First-principles data

| Crystal | Case | Method | Remark | Initial-state Ga 1s binding-energy shift (relative to its element's mean in the defect-free film) [eV] | Initial-state Ga 1s binding-energy shift (relative to the same atom without the defect) [eV] |
|---|---|---|---|---|---|
| amorphous ternary oxide containing indium and gallium in a mole ratio of 1 to 2 | Ga atom (bonded to 5 O; 2.35 Å from the defect) at interstitial H (charge +1; as a hydroxyl; nearest metals Ga at 2.3 Å, Ga at 2.4 Å, In at 2.8 Å, Ga at 3.0 Å and Ga at 3.0 Å) | DFT (r2SCAN) | not checked against measurements; a learned potential made the glass; without the cell's charged background, about 0.2 eV higher per unit of positive charge; with the core hole its sign may differ | 0.17 | 0.33 |
| amorphous In-Ga-Zn oxide (In:Ga:Zn = 4:1:1) | Ga atom (bonded to 4 O; 3.77 Å from the defect) at interstitial H (charge -1; as H on metal; nearest metals In at 1.8 Å, In at 2.1 Å, Zn at 3.0 Å, In at 3.1 Å and In at 3.4 Å) | DFT (r2SCAN) | not checked against measurements; a learned potential made the glass; usually not the lowest form at this charge; without the cell's charged background, about 0.2 eV higher per unit of positive charge; with the core hole its sign may differ | 0.20 | -0.01 |
| amorphous ternary oxide containing gallium and zinc in a mole ratio of 5 to 1 | Ga atom (bonded to 4 O; 3.18 Å from the defect) at interstitial H (charge +1; as a hydroxyl; nearest metals Ga at 2.3 Å, Ga at 2.8 Å, Ga at 2.9 Å, Zn at 2.9 Å and Ga at 3.1 Å) | DFT (r2SCAN) | not checked against measurements; a learned potential made the glass; without the cell's charged background, about 0.2 eV higher per unit of positive charge; with the core hole its sign may differ | 0.09 | 0.04 |
| amorphous In-Ga-Zn oxide (In:Ga:Zn = 1:3:2) | Ga atom (bonded to 4 O; 3.05 Å from the defect) at an O vacancy with one H 3.6 Å away (charge -1; as H on metal; the missing O was bonded to 1 Ga and 3 Zn; the metals nearest to the vacant site are Zn at 1.2 Å, Ga at 1.6 Å, Zn at 2.4 Å, Ga at 3.0 Å and Ga at 3.5 Å) | DFT (r2SCAN) | not checked against measurements; a learned potential made the glass; metals trap two of the electrons, and in HSE06 such forms are almost never as stable as charge +1; without the cell's charged background, about 0.2 eV higher per unit of positive charge; with the core hole its sign may differ | 0.17 | 0.20 |
| amorphous 1:2:1 indium-gallium-zinc oxide | Ga atom (with a share of the trapped electrons; neighbours O at 1.86, 1.87 and 1.92 Å; nearest metal In at 2.64 Å; 1.7 Å from the defect) at an O vacancy (charge 0; the missing O was bonded to 1 In, 1 Ga and 1 Zn; nearest metals In at 1.3 Å, Ga at 1.7 Å, Zn at 3.2 Å, In at 3.4 Å and Zn at 3.5 Å) | DFT (r2SCAN) | not checked against measurements; a learned potential made the glass; includes a lasting rearrangement of the glass; with the core hole its sign may differ | 0.57 | 0.36 |
| amorphous ternary oxide containing indium and gallium in a mole ratio of 1 to 5 | Ga atom (with a share of the trapped electrons; neighbours O at 1.89, 1.95 and 1.97 Å; nearest metal Ga at 2.52 Å; 1.97 Å from the defect) at an O vacancy holding one H (charge -1; as H on metal; the missing O was bonded to 1 In and 2 Ga; nearest metals Ga at 1.3 Å, Ga at 2.0 Å, In at 2.2 Å, Ga at 3.5 Å and Ga at 3.6 Å) | DFT (r2SCAN) | not checked against measurements; a learned potential made the glass; metals trap two of the electrons, and in HSE06 such forms are almost never as stable as charge +1; without the cell's charged background, about 0.2 eV higher per unit of positive charge; with the core hole its sign may differ | -0.67 | -0.56 |
| amorphous In-Ga-Zn oxide (In:Ga:Zn = 3:1:2) | Ga atom (bonded to 5 O; 3.51 Å from the defect) at interstitial H (charge -1; as H on metal; nearest metals Ga at 1.7 Å, In at 1.9 Å, In at 2.3 Å, Zn at 3.2 Å and Ga at 3.5 Å) | DFT (r2SCAN) | not checked against measurements; a learned potential made the glass; usually not the lowest form at this charge; without the cell's charged background, about 0.2 eV higher per unit of positive charge; with the core hole its sign may differ | -0.27 | 0.03 |
| amorphous ternary oxide containing gallium and zinc in a mole ratio of 1 to 1 | Ga atom (bonded to 4 O and 1 H; to 5 O without the defect; 2.02 Å from the defect) at an O vacancy holding one H (charge +1; as H on metal; the missing O was bonded to 1 Ga and 3 Zn; nearest metals Zn at 1.9 Å, Zn at 1.9 Å, Ga at 2.0 Å, Zn at 2.4 Å and Zn at 3.7 Å) | DFT (r2SCAN) | not checked against measurements; a learned potential made the glass; without the cell's charged background, about 0.2 eV higher per unit of positive charge; with the core hole its sign may differ | 0.38 | 0.67 |
| amorphous 1:1:2 indium-gallium-zinc oxide | Ga atom (bonded to 4 O; 2.92 Å from the defect) at interstitial H (charge +1; as a hydroxyl; nearest metals Ga at 2.5 Å, In at 2.6 Å, In at 2.7 Å, Ga at 2.9 Å and Zn at 3.0 Å) | DFT (r2SCAN) | not checked against measurements; a learned potential made the glass; without the cell's charged background, about 0.2 eV higher per unit of positive charge; with the core hole its sign may differ | 0.13 | 0.11 |
| amorphous ternary oxide containing gallium and zinc in a mole ratio of 2 to 1 | Ga atom (with a share of the trapped electrons; neighbours O at 1.84, 1.91 and 2.28 Å; nearest metal Zn at 2.36 Å; 3.2 Å from the defect) at interstitial H (charge -1; as a hydroxyl; nearest metals Ga at 2.4 Å, Zn at 2.5 Å, Zn at 2.6 Å, Zn at 2.6 Å and Ga at 2.7 Å) | DFT (r2SCAN) | not checked against measurements; a learned potential made the glass; metals trap two of the electrons; includes a lasting rearrangement of the glass; without the cell's charged background, about 0.2 eV higher per unit of positive charge; with the core hole its sign may differ | 0.04 | -0.31 |
| amorphous In-Ga-Zn oxide (In:Ga:Zn = 2:3:1) | Ga atom (bonded to 4 O; 3.22 Å from the defect) at interstitial H (charge +1; as a hydroxyl; nearest metals Ga at 2.5 Å, In at 2.6 Å, In at 2.8 Å, In at 2.8 Å and In at 3.1 Å) | DFT (r2SCAN) | not checked against measurements; a learned potential made the glass; without the cell's charged background, about 0.2 eV higher per unit of positive charge; with the core hole its sign may differ | -0.24 | 0.08 |
| amorphous ternary oxide containing indium and gallium in a mole ratio of 3 to 1 | Ga atom (bonded to 4 O; 3.65 Å from the defect) at an O vacancy holding one H (charge +1; as H on metal; the missing O was bonded to 2 In and 2 Ga; nearest metals Ga at 1.9 Å, In at 2.3 Å, Ga at 2.4 Å, In at 2.5 Å and Ga at 3.4 Å) | DFT (r2SCAN) | not checked against measurements; a learned potential made the glass; the structure isn't a minimum in HSE06; includes a lasting rearrangement of the glass; without the cell's charged background, about 0.2 eV higher per unit of positive charge; with the core hole its sign may differ | 0.16 | 0.23 |